Computed values

hexagonal La$_2$O$_3$ [P$\bar{3}$m1], defect pair of hafnium at the lanthanum position and aluminum at the lanthanum position, charge +1 by r²SCAN (remark: such values missed their lab check) → initial-state E$_B$(defective) − E$_B$(pristine) for O 1s, averaged over 2 atoms 4.4 Å from the defect center -0.30 eV, O 1s binding energy shift relative to defect-free bulk in the initial-state approximation (single atom 5.3 Å from the defect centre) -0.24 eV
HfZrO$_4$ [Pc], defect pair of an oxygen vacancy defect and tungsten at the hafnium position, polar orthorhombic phase, Hf and Zr in alternate (001) planes, charge -2, on the O site with 2 Zr at 2.04 to 2.16 Å and 1 Hf at 2.13 Å by r²SCAN (remark: such values missed their lab check) → O 1s binding energy shift relative to defect-free bulk in the initial-state approximation (single atom 4.0 Å from the defect centre) -0.43 eV, O 1s binding energy shift relative to defect-free bulk in the initial-state approximation (single atom 4.6 Å from the defect centre) -0.39 eV
alpha-Al$_2$O$_3$, defect pair of yttrium at the aluminum position and germanium at the aluminum position, charge -1 by r²SCAN (remark: such values missed their lab check) → O 1s binding energy shift relative to defect-free bulk in the initial-state approximation (single atom 3.3 Å from the defect centre) -0.56 eV, O 1s binding energy shift relative to defect-free bulk in the initial-state approximation (single atom 3.5 Å from the defect centre) -0.59 eV, O 1s binding energy shift relative to defect-free bulk in the initial-state approximation (single atom 3.7 Å from the defect centre) -1.05 eV, O 1s binding energy shift relative to defect-free bulk in the initial-state approximation (single atom 3.9 Å from the defect centre) -0.65 eV, O 1s binding energy shift relative to defect-free bulk in the initial-state approximation (single atom 4.0 Å from the defect centre) -0.58 eV
HfSiO$_4$ [I4$_1$/amd], defect pair of yttrium at the hafnium position and phosphorus at the silicon position, charge -2 by r²SCAN (remark: such values missed their lab check) → O 1s binding energy shift relative to defect-free bulk in the initial-state approximation (single atom 4.5 Å from the defect centre) -0.75 eV, O 1s binding energy shift relative to defect-free bulk in the initial-state approximation (single atom 4.6 Å from the defect centre) -0.95 eV
monoclinic HfO$_2$, defect pair of yttrium at the hafnium position and lutetium at the hafnium position, charge 0 by r²SCAN (remark: such values missed their lab check) → O 1s binding energy shift relative to defect-free bulk in the initial-state approximation (single atom 5.7 Å from the defect centre) 0.24 eV
bixbyite In$_2$O$_3$ [Ia$\bar{3}$], defect pair of titanium at the indium position and carbon at the oxygen position, charge +1, on the In site with 6 O at 2.13 to 2.23 Å by r²SCAN (remark: such values missed their lab check) → initial-state E$_B$(defective) − E$_B$(pristine) for O 1s, averaged over 2 atoms 3.8 Å from the defect center 0.12 eV, O 1s binding energy shift relative to defect-free bulk in the initial-state approximation (single atom 4.0 Å from the defect centre) -0.03 eV, O 1s binding energy shift relative to defect-free bulk in the initial-state approximation (single atom 4.4 Å from the defect centre) 0.66 eV, O 1s binding energy shift relative to defect-free bulk in the initial-state approximation (single atom 4.6 Å from the defect centre) 0.61 eV
monoclinic Ga$_2$O$_3$, defect pair of hafnium at the gallium position and calcium at the gallium position, charge 0, on the Ga site with 6 O at 1.94 to 2.07 Å by r²SCAN (remark: such values missed their lab check) → O 1s binding energy shift relative to defect-free bulk in the initial-state approximation (single atom 1.4 Å from the defect centre) -0.22 eV, O 1s binding energy shift relative to defect-free bulk in the initial-state approximation (single atom 1.6 Å from the defect centre) -0.23 eV, initial-state ΔE$_B$(O 1s), defective minus perfect crystal, for a single atom 2.6 Å from the defect centre (lower signed value of 2 site types there) -0.83 eV, initial-state ΔE$_B$(O 1s) w.r.t. perfect crystal (one atom at r = 2.6 Å from defect center, higher-valued of 2 site types at this r) 0.30 eV, initial-state ΔE$_B$(O 1s), defective minus perfect crystal, for a single atom 2.7 Å from the defect centre (lower signed value of 2 site types there) -0.52 eV, initial-state ΔE$_B$(O 1s) w.r.t. perfect crystal (one atom at r = 2.7 Å from defect center, higher-valued of 2 site types at this r) 0.02 eV
cuprite (Cu$_2$O), defect pair of hydrogen in an interstitial position and zinc at the copper position, charge 0 by r²SCAN (remark: such values missed their lab check) → O 1s binding energy shift relative to defect-free bulk in the initial-state approximation (single atom 2.1 Å from the defect centre) -0.34 eV, O 1s binding energy shift relative to defect-free bulk in the initial-state approximation (single atom 2.5 Å from the defect centre) 0.08 eV, O 1s binding energy shift relative to defect-free bulk in the initial-state approximation (single atom 2.9 Å from the defect centre) -0.41 eV, initial-state E$_B$(defective) − E$_B$(pristine) for O 1s, averaged over 2 atoms 3.0 Å from the defect center -0.07 eV, O 1s binding energy shift relative to defect-free bulk in the initial-state approximation (single atom 3.4 Å from the defect centre) -0.12 eV